Task: estimate the HSE result for BeCdSnO4 [P-42c].
Answer: configurational energy (I-4 ordering taken as zero) 34.89 meV per atom

Q: What does GGA-PBEsol give for ReFe [C2/m] (fixed MnFe cell)?
A: The density of electronic states g(E) within roughly 0.2 eV on either side of the Fermi level is 0.753 states/eV per atom and the mean carrier speed at the Fermi energy is 4.558 10⁵ m/s.

Q: What does r²SCAN give for BaCa3Au6Cu2 [R3m]?
A: The E_form is -0.50 eV atom⁻¹.

Task: estimate the GGA-PBEsol result for HfTa2C [Cmcm].
Answer: volume 15.7 Å^3/atom